With a collision-limit estimate on PBE0-D3(BJ) with Lindemann falloff, we obtain for the gas-phase reaction cymene → cyclo[C(C(CH3)2)CHCHC(CH3)CHCH] + H (cymene: p-cymene) (remark: not checked against measurements) an upper-limit log10 k (k in s⁻¹) at 300 °C with 100 Pa of N2 as bath gas of -14.0.
With a collision-limit estimate on ωB97M-V//PBE0-D3(BJ) with Lindemann falloff, we obtain for the gas-phase reaction CF2CO → CF2 + CO (remark: not checked against measurements) an upper-limit log10 k (k in s⁻¹) at 300 °C with 100 Pa of N2 as bath gas of 6.9.
With a collision-limit estimate on CCSD(T)//PBE0-D3(BJ) with Lindemann falloff, we obtain for the gas-phase reaction Rh(EtCp)(cod) → Rh(EtCp) + cod (cod: 1,5-cyclooctadiene) (remark: not checked against measurements; the products need a change of spin) an upper-limit log10 k (k in s⁻¹) at 300 °C with 100 Pa of N2 as bath gas of -14.0.
Calculations on the gas-phase reaction Si(CH3)3(N(C(CH3)(NCH(CH3)2))(CH(CH3)2)) → Si(CH3)3(N(C(CH3)(NCHCH3))(CH(CH3)2)) + CH3 with a collision-limit estimate on PBE0-D3(BJ) with Lindemann falloff (remark: not checked against measurements) yield an upper-limit log10 k (k in s⁻¹) at 300 °C with 100 Pa of N2 as bath gas of -6.8.
Calculations on the gas-phase reaction AlH3(N(CH3)3) → AlH2(N(CH3)3) + H with a collision-limit estimate on ωB97M(2)//PBE0-D3(BJ) with Lindemann falloff (remark: not checked against measurements) yield an upper-limit log10 k (k in s⁻¹) at 300 °C with 100 Pa of N2 as bath gas of -16.8.
Calculations on the gas-phase reaction Al(CH3CH(CH2)CH3)2(EtCp) → Al(CH3CH(CH2)CH3)(EtCp)(CH3) + CH3CHCH2 with transition-state theory on ωB97M-V//PBE0-D3(BJ) with Lindemann falloff (remark: this method missed its lab check on main-group rates; a bond opens before this saddle, over an unknown barrier) yield an upper-limit log10 k (k in s⁻¹) at 300 °C with 100 Pa of N2 as bath gas of -4.0.
Calculations on the gas-phase reaction BCl3 → BCl2 + Cl with a collision-limit estimate on CCSD(T)//PBE0-D3(BJ) with Lindemann falloff (remark: not checked against measurements) yield an upper-limit log10 k (k in s⁻¹) at 300 °C with 100 Pa of N2 as bath gas of -30.8.
With a collision-limit estimate on CCSD(T)//PBE0-D3(BJ) with Lindemann falloff, we obtain for the gas-phase reaction CHF3 → CF3 + H (remark: not checked against measurements) an upper-limit log10 k (k in s⁻¹) at 300 °C with 100 Pa of N2 as bath gas of -26.0.
With a collision-limit estimate on ωB97M(2)//PBE0-D3(BJ) with Lindemann falloff, we obtain for the gas-phase reaction SiH3Br → SiH3 + Br (remark: not checked against measurements) an upper-limit log10 k (k in s⁻¹) at 300 °C with 100 Pa of N2 as bath gas of -21.0.
Calculations on the gas-phase reaction Mo(PF3)6 → Mo(PF3)5 + PF3 with a collision-limit estimate on r²SCAN-D4//PBE0-D3(BJ) with Lindemann falloff (remark: not checked against measurements) yield an upper-limit log10 k (k in s⁻¹) at 300 °C with 100 Pa of N2 as bath gas of 4.3.
With a collision-limit estimate on ωB97M-V//PBE0-D3(BJ) with Lindemann falloff, we obtain for the gas-phase reaction Nb(CH3O)5 → NbO(CH3O)4 + CH3 (remark: not checked against measurements) an upper-limit log10 k (k in s⁻¹) at 300 °C with 100 Pa of N2 as bath gas of -12.4.
Calculations on the gas-phase reaction Al(CH2CHCH2)(C2H5)2 → Al(C2H5)2 + CH2CHCH2 with a collision-limit estimate on ωB97M(2)//PBE0-D3(BJ) with Lindemann falloff (remark: not checked against measurements) yield an upper-limit log10 k (k in s⁻¹) at 300 °C with 100 Pa of N2 as bath gas of -7.5.
Calculations on the gas-phase reaction Si(CH3)3(N(C(CH3)(NCH3))(CH3)) → Si(CH3)3(NC(CH3)(NCH3)) + CH3 with a collision-limit estimate on CCSD(T)//PBE0-D3(BJ) with Lindemann falloff (remark: not checked against measurements; a species has a lower, rearranged form) yield an upper-limit log10 k (k in s⁻¹) at 300 °C with 100 Pa of N2 as bath gas of -10.8.
Calculations on the gas-phase reaction RuF4 → RuF3 + F with a collision-limit estimate on PBE0-D3(BJ) with Lindemann falloff (remark: not checked against measurements) yield an upper-limit log10 k (k in s⁻¹) at 300 °C with 100 Pa of N2 as bath gas of -15.3.
Calculations on the gas-phase reaction NbCp(CO)4 → Nb(CO)4 + Cp with a collision-limit estimate on PBE0-D3(BJ) with Lindemann falloff (remark: not checked against measurements) yield an upper-limit log10 k (k in s⁻¹) at 300 °C with 100 Pa of N2 as bath gas of -19.4.
With a collision-limit estimate on r²SCAN-D4//PBE0-D3(BJ) with Lindemann falloff, we obtain for the gas-phase reaction SiH3Cl → SiH2Cl + H (remark: not checked against measurements) an upper-limit log10 k (k in s⁻¹) at 300 °C with 100 Pa of N2 as bath gas of -19.2.